- 4H-SiC, Co interstitial, 4H polytype, charge +1, spin 1, about C3v symmetry, nucleus: Si with 4 C at 1.88 to 1.90 Å, 3.78 Å from the atom with the most spin, mean of 3 alike: PBEsol on HSE06 geometries site spin magnetisation (Voronoi-cell integration) 0.013 electrons
- Ge, vacancy complexed with a substitutional B dopant, at the measured lattice, charge 0, spin 1/2, about Cs symmetry, nucleus: Ge with 4 Ge at 2.45 to 2.46 Å, 4.09 Å from the atom with the most spin: r²SCAN on HSE06 geometries (remark: sensitive to the k-mesh) site spin magnetisation (Voronoi-cell integration) 0.036 electrons
- Si, vacancy complexed with a substitutional Se dopant, charge +1, spin 1/2, about Cs symmetry, nucleus: Si with 3 Si at 2.34 Å, with the most spin: DD-PBE0 on HSE06 geometries site spin magnetisation (Voronoi-cell integration) 0.485 electrons
- β-Si3N4 (P63/m, No. 176), vacancy on the N sublattice complexed with Si on the N site, charge +1, spin 1/2, on the N site with 3 Si at a mean 1.73 Å and the N site with 3 Si at a mean 1.74 Å, about C1 symmetry, nucleus: Si with 1 N at 1.94 Å and 3 Si at 2.17 to 2.22 Å, part of the defect, 3.6 Å from the atom with the most spin: DD-PBE0 on HSE06 geometries site spin magnetisation (Voronoi-cell integration) 0.008 electrons
- α-Al2O3, La atom occupying an Al lattice site, charge +1, spin 1/2, about C1 symmetry, nucleus: La with 10 O at 2.14 to 3.05 Å, part of the defect, 4.12 Å from the atom with the most spin: PBEsol on HSE06 geometries site spin magnetisation (Voronoi-cell integration) 0.041 electrons
- zinc-blende Si0.5Ge0.5 (F-43m, No. 216), vacancy on the Si sublattice complexed with a C atom occupying a Si lattice site, an ordered alloy, charge -1, spin 1/2, about Cs symmetry, nucleus: C with 4 Ge at 2.07 to 2.09 Å, part of the defect, 4.51 Å from the atom with the most spin: PBEsol on HSE06 geometries (remark: the ground state is unsure; may be spin-contaminated) site spin magnetisation (Voronoi-cell integration) -0.001 electrons
- monoclinic HfO2 (P21/c, No. 14), N atom occupying an O lattice site complexed with a F atom occupying an O lattice site, charge +1, spin 1/2, on the O site with 3 Hf at a mean 2.08 Å and the O site with 3 Hf at a mean 2.08 Å, about C1 symmetry, nucleus: F with 3 Hf at 2.17 to 2.28 Å and 1 O at 2.48 Å, part of the defect, 2.76 Å from the atom with the most spin: PBEsol on HSE06 geometries (remark: this charge is never the stable one) site spin magnetisation (Voronoi-cell integration) 0.008 electrons
- hexagonal La2O3 (P-3m1, No. 164), O self-interstitial complexed with a H interstitial, charge 0, spin 1/2, about Cs symmetry, nucleus: La with 7 O at 2.29 to 2.96 Å and 1 H at 2.81 Å, 4.1 Å from the atom with the most spin: r²SCAN on HSE06 geometries (remark: this charge is never the stable one) site spin magnetisation (Voronoi-cell integration) 0.019 electrons
- alpha-quartz SiO2 (P3221, No. 154), C atom occupying a Si lattice site complexed with a C atom occupying a Si lattice site, charge +1, spin 1/2, about C1 symmetry, nucleus: Si with 4 O at 1.61 Å, 4.11 Å from the atom with the most spin: r²SCAN on HSE06 geometries site spin magnetisation (Voronoi-cell integration) 0.001 electrons
- HfSiO4 (I41/amd), vacancy of Si, charge -3, spin 1/2, about Cs symmetry, nucleus: Hf with 8 O at 2.05 to 2.26 Å, 2.05 Å from the atom with the most spin: PBEsol on HSE06 geometries (remark: this charge is never the stable one) site spin magnetisation (Voronoi-cell integration) -0.002 electrons
- baddeleyite (ZrO2), H interstitial complexed with a N atom occupying an O lattice site, charge -1, spin 1/2, on the O site with 3 Zr at a mean 2.09 Å, about C1 symmetry, nucleus: Zr with 7 O at 2.03 to 2.30 Å, 3.97 Å from the atom with the most spin: DD-PBE0 on HSE06 geometries (remark: this charge is never the stable one) site spin magnetisation (Voronoi-cell integration) 0.027 electrons
- GaN, Co interstitial, charge +2, spin 3/2, about C3v symmetry, nucleus: Ga with 4 N at 1.90 to 2.02 Å and 1 Co at 2.58 Å, 2.58 Å from the atom with the most spin, mean of 3 alike: r²SCAN on HSE06 geometries site spin magnetisation (Voronoi-cell integration) -0.003 electrons